Computed values

crystal & case & functional & remark & quadrupole coupling C_Q of ¹⁷O [MHz] \\
\hline
InGaZnO₄ (amorphous) & O atom (bonded to 1 Ga and 2 Zn; to 1 Ga and 3 Zn without the defect; 2.83 Å from the defect) at interstitial H (charge -1; as H on metal; nearest metals Ga at 1.6 Å, Zn at 1.8 Å, Zn at 2.9 Å, Ga at 3.1 Å and Zn at 3.5 Å) & HSE06 on r2SCAN geometries & such values missed their lab check; a learned potential made the glass; usually not the lowest form at this charge; includes a lasting rearrangement of the glass & 5.01 \\